Simulation summary

Within r²SCAN, Ti3Ru (Immm) is found to have a cell volume per atom of 15.7 Å³ per atom.

HgGeTe (P3m1) was studied in r2SCAN+rVV10, where its cell volume per atom equals 27.0 Å³ per atom.

monoclinic LiTi4O8 (Cm) was studied in r²SCAN, where its cell volume per atom equals 11.3 Å³ per atom.

Within HSE06+D3, triclinic CaUO2(SeO3)2 (P-1) is found to have a cell volume per atom of 14.9 Å³ per atom.

Within r2SCAN+rVV10, MgCdTe2 (I-42d) is found to have a cell volume per atom of 34.0 Å³ per atom.

HfRh3B (Pm-3m) was studied in r²SCAN, where its cell volume per atom equals 13.7 Å³ per atom.

TlLaTiO4 (P4/nmm) was studied in r2SCAN+rVV10, where its cell volume per atom equals 14.9 Å³ per atom.

Within r²SCAN, Hf3Rh (Cmcm) is found to have a cell volume per atom of 20.2 Å³ per atom.

monoclinic ZnTiNb2O8 (P2) was studied in r²SCAN, where its cell volume per atom equals 11.0 Å³ per atom.

monoclinic Sr2TmRuO6 (P21/c) was studied in r²SCAN, where its cell volume per atom equals 13.4 Å³ per atom.

rhombohedral Mg2Ni3Sn2 (R3m) was studied in r2SCAN+rVV10, where its cell volume per atom equals 15.8 Å³ per atom.

Within r2SCAN+rVV10, monoclinic Ga2Ge2O7 (P21/c) is found to have a cell volume per atom of 11.9 Å³ per atom.